Ba2SnSiGe2 (Pc) by hybrid DFT (HSE06) (remark: doubtful: it includes the strain energy of another functional's geometry) => E_mix (ref. BaSiGe and BaSnGe, both P2/c) 9.980 meV atom⁻¹